Q: What does ωB97M-V//PBE0-D3(BJ) give for the gas-phase reaction PH2F → PH + HF (remark: not checked against measurements; the program warned about an electronic state; the products need a change of spin)?
A: The single-step enthalpy barrier at 298 K is 305.8 kJ mol⁻¹, the ΔG‡ (298 K, 1 bar), one step is 302 kJ mol⁻¹, the ΔG‡ (500 K, 1 bar), one step is 300 kJ mol⁻¹ and the ΔG‡ (700 K, 1 bar), one step is 297 kJ mol⁻¹.

Task: estimate the TASK result for oxygen-vacancy–hydrogen complex near the interface of an amorphous HfO₂ film on amorphous InGaZn₄O₇ (z = 0.6 Å into amorphous InGaZn₄O₇, with z = 0 at interface 1) (remark: one site in one model; shallow levels aren't counted; the passivant doesn't stay bonded at the defect; a nearby site is lower; a lower state of another sort isn't counted; includes a wider rearrangement of the stack; its depth differs with its charge).
Answer: most stable defect charge state with the Fermi energy at the amorphous InGaZn₄O₇ valence-band edge 3 e and q at EF = E_CBM of amorphous InGaZn₄O₇ 1 e

Task: estimate the scalar-relativistic MP2 result for a two-atom system of uncharged V and Ba in free space (ΔE = E_pair − ΣE_atom, lowest electronic state identified) (remark: not checked against measurements).
Answer: interaction energy ΔE_int at 1 Å 166.8 eV, interaction energy ΔE_int at 1.1 Å 108.4 eV, interaction energy ΔE_int at 1.2 Å 72.00 eV, interaction energy ΔE_int at 1.3 Å 47.12 eV and interaction energy ΔE_int at 1.8 Å 4.991 eV

Task: estimate the HSE06 (relaxed in HSE06) result for a-In-Ga-O (In:Ga = 2:1) containing an F_i defect (fluoride bridging three In atoms when the charge is -1, In–F bonds 2.13 Å, 2.25 Å and 2.45 Å long, EF at the conduction band bottom, F chemical potential taken from ½F₂) (remark: a learned potential made the glass; not checked against measurements; one site in one model).
Answer: E_f (q = -1) -2.89 eV

Task: estimate the B2GP-PLYP-D3(BJ)//ωB97X-D3(BJ) result for the gas-phase dissociative electron attachment e⁻ + PtCl(CO) → Pt(CO)⁻ + Cl (remark: not checked against measurements).
Answer: 0 K thermochemical limit for the reaction 1.78 eV

Q: What does r²SCAN+rVV10 give for the BF₃/C54-TiSi₂(001) adsorption system with a bare substrate (not dissociated, surface concentration 0.64E14 cm-2) (remark: not checked against measurements; the thin slab distorts; the surface is metastable, as it has a lower form)?
A: The adsorption energy, negative when adsorption is favourable is -1.17 eV.

Task: estimate the RPBE//rev-vdW-DF2 result for H–N bond cleavage in adsorbed NH, leaving H* and N*, on Mo₅Si₃(110) with Si termination.
Answer: reaction barrier measured from the adsorbed reactant 1.55 eV

Task: estimate the r²SCAN+rVV10 result for an unsupported (011) nanosheet comprising 8 cationic layers of m-ZrO₂ (P21/c) (38 Å² surface cell, 2 × (one O swapped for 2 F) on each of the top and bottom faces) (remark: not checked against measurements; the k-mesh can miss a band edge).
Answer: electron affinity from the bulk CBM, averaged over both surfaces 5.42 eV